First-principles data

r2SCAN run on Zr2TaAlC2 (P63/mmc), (10-11) surface finished: surface energy γ = 2.07 J/m2
r2SCAN run on Ag2 B1 Ga1 O4(121) surface (I-4) finished: surface energy γ = 0.90 J/m2
r2SCAN run on B4 C6 Sc5 Ta3(0001) surface (P3m1) finished: surface energy γ = 2.68 J/m2
r2SCAN+U run on MnHfO3 (R-3), (0001) surface finished: surface energy γ = 0.78 J/m2
r2SCAN run on Ir1 Pt3 Si2(001) surface (Pmmm) finished: surface energy γ = 1.82 J/m2
r2SCAN run on Cu3 Ir8 Li4 Sb4 Sc3 Sn6 Zr7(201) surface (Pm) (remark: may be polar) finished: surface energy γ = 1.60 J/m2
r2SCAN+rVV10 run on Ac1 Br1 S1(11-1) surface (P21/c) finished: surface energy γ = 0.50 J/m2
r2SCAN run on Li1 Ni3 Sn2(001) surface (Pnnm), spin polarization neglected finished: surface energy γ = 1.06 J/m2
r2SCAN run on ordered HfSn0.5Si0.5(001) surface (Pmma) finished: surface energy γ = 0.58 J/m2
r2SCAN run on Ag1 Se6 Ti3(10-12) surface (P-31m) finished: surface energy γ = 0.35 J/m2
r2SCAN run on niobium dioxide (NbO2) (I41/amd), (102) surface plane finished: surface energy γ = 1.10 J/m2
r2SCAN run on Zr3Si2C2 (P63/mmc), (10-10) surface finished: surface energy γ = 1.50 J/m2
r2SCAN run on Mo2 Nb3 O14 Rb1(301) surface (Imm2) (remark: may be polar) finished: surface energy γ = 0.78 J/m2
r2SCAN run on Ge3 Ir5 Li3 Os3 Sn5 Ta8(001) surface (Pmm2) (remark: may be polar) finished: surface energy γ = 2.51 J/m2
r2SCAN run on Na5Ta12N20 (C2/m), (001) surface finished: surface energy γ = 1.24 J/m2
r2SCAN run on Cu1 Ru7(0001) surface (P-3m1) finished: surface energy γ = 1.59 J/m2